{"compound": "MgZn2S3", "space_group": "P6_3mc", "system": "fixed CdZn2S3 cell", "method": "DD-PBE0", "calculated energy gap [eV]": 3.75}
{"compound": "CsYSeTe", "space_group": "R3m", "method": "PBE0", "calculated energy gap [eV]": 2.78}
{"compound": "IrAlCu6", "space_group": "P4/mmm", "method": "r2SCAN+SOC", "calculated energy gap [eV]": 0.00}
{"compound": "AgGa4AlTe8", "space_group": "P-42m", "method": "DFT (LDA)", "calculated energy gap [eV]": 0.20}